compound & space group & method & net magnetic moment μ [Bohr magnetons per atom] \\
\hline
EuRh4As3 & P4/mmm & r2SCAN meta-GGA & 0.9 \\
rhombohedral manganese(I) chloride & No. 166 & r2SCANh & 0.0 \\
alpha-palladous chloride & No. 58 & optB86b-vdW & 0.0 \\
monoclinic CaLa₂VO₆ & No. 14 & r2SCAN+U & 0.1 \\
rhombohedral In₂Sn₇ & No. 166 & r2SCAN meta-GGA & 0.0 \\
tetragonal CsFeF₄ & No. 123 & r2SCANh & 0.0 \\
rhombohedral barium fluorotitanate & No. 166 & r2SCAN meta-GGA & 0.0 \\
tetragonal LaNiO₂ & No. 123 & r2SCAN+U+rVV10 & 0.0 \\